- gaseous Co(SiCl3)(CO)4⁻, doublet, anion of: tetracarbonyl(trichlorosilyl)cobalt: ωB97X-D3(BJ) q_Hirshfeld(Co) -0.16 e, Hirshfeld charge on the trichlorosilyl ligand -0.40 e, lowest sum of C and O Hirshfeld charges within one carbonyl ligand -0.13 e, maximum Hirshfeld partial charge among the CO ligands -0.09 e, Co Hirshfeld spin population 0.58, Hirshfeld spin population on the trichlorosilyl ligand 0.06
- gaseous CoCp(NH3)⁺, quartet, cation of: ammine(cyclopentadienyl)cobalt: ωB97X-D3(BJ) q_Hirshfeld(Co) 0.45 e, Hirshfeld charge on the Cp ligand 0.18 e, Hirshfeld charge on the NH3 ligand 0.37 e, Co Hirshfeld spin population 2.58, cyclopentadienyl ligand spin population from Hirshfeld analysis 0.38, integrated Hirshfeld spin density on the NH₃ ligand 0.04
- gaseous CoMe(CO)3⁻, doublet, anion of: tricarbonyl(methyl)cobalt: ωB97X-D3(BJ) q_Hirshfeld(Co) -0.09 e, Hirshfeld partial charge on the methyl (Me) ligand -0.35 e, lowest sum of C and O Hirshfeld charges within one carbonyl ligand -0.20 e, maximum Hirshfeld partial charge among the CO ligands -0.15 e, Co Hirshfeld spin population 1.05, CH3 spin population (Hirshfeld) 0.03
- gaseous Co(CO)⁻, triplet, anion of: carbonylcobalt: ωB97X-D3(BJ) q_Hirshfeld(Co) -0.62 e, Hirshfeld fragment charge of CO -0.38 e, Co Hirshfeld spin population 2.33, Hirshfeld spin population on the carbonyl ligand -0.33
- gaseous Co(tmeda), name: (tetramethylethylenediamine)cobalt: ωB97X-D3(BJ) (remark: a ground state's spin is unsure) q_Hirshfeld(Co) -0.31 e, Hirshfeld charge on the tetramethylethylenediamine ligand 0.31 e, Co Hirshfeld spin population 2.82, Hirshfeld spin population on the tetramethylethylenediamine ligand 0.18
- gaseous CoBr(CO)3, name: bromotricarbonylcobalt: ωB97X-D3(BJ) (remark: a ground state's spin is unsure) q_Hirshfeld(Co) 0.06 e, q_Hirshfeld(Br) -0.30 e, net Hirshfeld charge of each carbonyl (CO) ligand 0.08 e, Co Hirshfeld spin population 1.84, Br Hirshfeld spin population 0.15, Hirshfeld α − β electron population per carbonyl ligand 0.00
- gaseous CoI(CO)⁻, doublet, anion of: carbonyliodocobalt: ωB97X-D3(BJ) q_Hirshfeld(Co) -0.18 e, q_Hirshfeld(I) -0.47 e, Hirshfeld fragment charge of CO -0.35 e, Co Hirshfeld spin population 1.30, I Hirshfeld spin population 0.01, Hirshfeld spin population on the carbonyl ligand -0.31
- gaseous Co(O2CH)2, name: bis(formato)cobalt: ωB97X-D3(BJ) q_Hirshfeld(Co) 0.55 e, Hirshfeld charge on each formato ligand -0.28 e, Co Hirshfeld spin population 2.72, Hirshfeld spin population on each formato ligand 0.14